| formula | space group | system | method | result | observed |
|---|---|---|---|---|---|
| indium antimonide (InSb) | - | (100)-oriented surface | r2SCAN+rVV10 | surface energy 0.67 J/m2 | - |
| Nb$_{2}$SrKO$_{6}$F | Ima2, #46 | - | DD-r2SCANH with spin-orbit coupling | computed band gap 5.62 eV | - |
| lithium thorium nitride (Li$_{2}$ThN$_{2}$) | P$\bar{3}$m1, #164 | - | r2SCAN | shear modulus 65 GPa; Young's modulus 165 GPa | - |
| SnZnCuAgTe$_{4}$ | I$\bar{4}$, #82 | - | HSE06 | computed band gap 0.63 eV | - |
| B6P | R-3m | - | r2SCAN | density 2.61 g/cm³; energy above competing phases -187 meV/atom; cohesive energy 6.12 eV/atom | density 2.597 g/cm³ (boron carbide type, 300 K, X-ray) |
| MgHgSe2 | I-42d | - | an optimally tuned hybrid with spin-orbit coupling | computed band gap 2.04 eV | - |
| silver zinc gallium sulfide (AgZnGaS$_{3}$) | I$\bar{4}$2d, #122 | - | HSE06 | volume 21.1 Å³/atom | - |
| Rb2SnTe5 | I4/mcm | - | r2SCAN+rVV10 | lattice thermal conductivity in its best direction at 300 K by the Boltzmann equation in r2SCAN 0.96 W/(m K) | - |